formula & space group & system & method & remark & result \\
\hline
isolated He⁰–Ge⁰ atom pair & - & classical trajectories on the repulsive branch of the lowest potential curve found, at the stated c.m. energy & scalar-relativistic MP2 & not checked against measurements & momentum transfer cross-section σ$_{mt}$ at a collision energy of 100 eV 1.34 Å²; momentum transfer cross-section σ$_{mt}$ at a collision energy of 300 eV 0.635 Å²; momentum transfer cross-section σ$_{mt}$ at a collision energy of 1000 eV 0.240 Å²; momentum transfer cross-section σ$_{mt}$ at a collision energy of 3000 eV 0.0871 Å² \\
bond scission of adsorbed MoO$_2$Cl$_2$ that gives MoO$_2$Cl* and Cl* on molybdenum (111) & - & - & rev-vdW-DF2 & this method missed its lab check; the barrier may be too low, as DFT didn't follow the whole path; it probably has a faster way to split & E$_a$ from the adsorbed reactant 0.10 eV; apparent activation barrier, referenced to the gas-phase reactant -6.07 eV \\
amorphous In-Ga-Zn-O (In:Ga:Zn = 1:1:4) & - & O atom (bonded to 1 In and 3 Zn; 3.13 Å from the defect) at an O vacancy holding one H (charge +1; as H on metal; the missing O was bonded to 1 In, 1 Ga and 2 Zn; nearest metals Ga at 1.9 Å, Zn at 2.0 Å, In at 2.5 Å, Zn at 2.6 Å and Zn at 3.3 Å) & DFT (r2SCAN) & such values missed their lab check; a learned potential made the glass; the sign means little, as η is near 1 & electric quadrupole coupling constant C_Q of the O-17 nucleus 3.12 MHz; electric field gradient asymmetry parameter 0.94 \\
TaF$_5$* dissociation to TaF$_4$* + F* over ε-TaN(10$\bar{1}$1) with N termination & - & - & harmonic transition-state theory on rev-vdW-DF2 & this method missed its lab check on barriers; no saddle was found on the path & log10 k$_f$(200 °C) in s⁻¹ 12.4; log10 k$_f$(300 °C) in s⁻¹ 12.7; log10 k$_f$(400 °C) in s⁻¹ 12.9; log10 of the reverse rate coefficient in s⁻¹ per surface site at 300 °C, for unit coverages of the reacting species 3.2; log10 γ at 300 °C, γ = reaction probability per gas-surface collision 0.0 \\
amorphous Ga-Zn-O with Ga:Zn = 5:1 & - & O atom (bonded to 3 Ga; 3.48 Å from the defect) at interstitial H (charge -1; as a hydroxyl; nearest metals Zn at 2.4 Å, Ga at 2.4 Å, Ga at 2.9 Å, Ga at 3.1 Å and Ga at 3.6 Å) & DFT (r2SCAN) & not checked against measurements; a learned potential made the glass; metals trap two of the electrons, and in HSE06 such forms are almost never as stable as charge +1; includes a lasting rearrangement of the glass; without the cell's charged background, about 0.2 eV higher per unit of positive charge; with the core hole its sign may differ & initial-state O 1s core-level shift (CLS) from the mean O binding energy in the defect-free film 0.59 eV; O 1s binding energy shift without final-state effects, relative to the same atom in the absence of the defect 0.02 eV \\
reaction Cu(hfac)2* → Cu(hfac)* + hfac* on Al-terminated θ-CuAl2(001) precovered with 15.9 Al per nm² & - & 1.83 nm² cell, hfac: hexafluoroacetylacetonate & rev-vdW-DF2 & this method missed its lab check on clean surfaces' barriers & apparent activation barrier, referenced to the gas-phase reactant -4.56 eV \\
CaAuCd & Pnma & r2SCAN-optimized geometry with lattice parameters b < a < c & r²SCAN + Boltzmann transport with a constant mean free path & not checked against measurements & transverse orbital magnetoresistance ratio averaged over three axes for field times mean free path of 100 T nm 3.1 %; transverse orbital magnetoresistance ratio averaged over three axes for field times mean free path of 1000 T nm 58 %; orbital Δρ$_∥$/ρ$_0$ averaged over three axes at Bℓ = 100 T·nm 1.4 %; orbital Δρ$_∥$/ρ$_0$ averaged over three axes at Bℓ = 1000 T·nm 20 % \\
monoclinic (P21/c) ZrO2 with La on 6.25% of the cation sites and F on 3.12% of the anion sites & - & stress-free, one quasi-random Zr30La2O62F2 cell & r²SCAN+rVV10 & - & average Bader charge of La 2.16 e; average Bader charge of Zr 2.68 e; average Bader charge of O -1.34 e; average Bader charge of F -0.80 e \\